When a free-standing (100) film of 6 cation layers cut from antipolar orthorhombic (Pbca) Hf0.5Zr0.5O2 (indexed on a 10.0 × 5.2 × 5.1 Å cell, Hf and Zr in alternate planes, with 2 HF taken up on each face per 27 Å² cell) is calculated with r2SCAN+rVV10 (remark: not checked against measurements), the surface stress along the cell's 5.06 Å edge (positive if tensile) is -1.07 N/m, the surface stress perpendicular to the cell's 5.06 Å edge (positive if tensile) is -0.65 N/m and the magnitude of the shear surface stress along the cell's 5.06 Å edge is 0.00 N/m.